First-principles data

tin niobium sulfide SnNb$_{3}$S$_{6}$ (R$\bar{3}$m, No. 166) / r2SCAN meta-GGA / mass density 4.78 g cm⁻³ / decomposition energy ΔE$_{d}$ (compound minus competing phases) 72 meV/atom / cohesive energy per atom 5.14 eV atom⁻¹ / DOS at E$_{F}$ 0.54 per eV per atom [expt.: SnNb3S6 (hexagonal, Sn-intercalated NbS2): density = 4.707 g/cm³ (calculated from X-ray cell)]
mercury gold sulfide Hg$_{3}$Au$_{2}$S$_{4}$ (P$\bar{4}$2c, No. 112) / r²SCAN+rVV10 / volume 24.4 Å3/atom